DFT results

When CH3 adsorbed on Ru(0001) precovered with 2,3-dimethylbutadiene at 1.3 molecules per nm² (1.59 nm² cell, dmbd: 2,3-dimethylbutadiene) is calculated with rev-vdW-DF2 (remark: this method missed its lab check on clean surfaces), the energy of adsorption (negative = exothermic) is -2.34 eV.